Simulation summary

When the (100) surface of NbIr8 [I4/mmm] (8.2 Å film) is calculated with r2SCAN, the DOS near EF (about ±0.2 eV) is 1.089 states/eV per atom.